DFT results

Formula  Functional  Remark  Nearest Mo neighbor distance in the transition-state geometry of the most favorable hop [Å]  Vertical distance above the clean surface's outermost atom at the saddle of the minimum-barrier hop [Å]  net atomic charge from Bader analysis at the saddle of the easiest hop [e]  Absolute value of the Hirshfeld-projected spin moment on the adatom, easiest-hop TS [μB]
single adatom of W on Mo(110) with one quarter of its top-layer sites taken by Pt  r2SCAN+rVV10  the added element's arrangement is assumed  2.25  1.76  0.13  0.00